DFT results

Crystal  Case  Method  Remark  Ruthenium 3d5/2 core-electron binding energy shift (ΔCEBE) from the same level in the substrate [eV]
clean RuAl(110) slab  surface Ru atom (bonded to 6 Al and 4 Ru, and to C and O of the adsorbate; 0.2 Å above the adsorbate-free surface's top heavy atom) beside intact adsorbed CO2, coverage 1.00 per nm²  RPBE ΔSCF on r2SCAN+rVV10 geometries  its lab check passed, but had no case like this  0.41